According to r²SCAN+rVV10, the etch step (*Ge)(*GeH)Ge(OH)2 + HF(g) → (*GeH)GeF(OH)2 + *GeH (HF breaking the Ge-Ge back bond; once the site has reacted with 1 H2O) on slab of Ge(110) whose top-layer atoms are each capped with one H (1.36 nm² supercell) has an equilibrium length of the product's new Ge-F bond of 1.76 Å and an equilibrium length of the product's new Ge-H bond of 1.53 Å.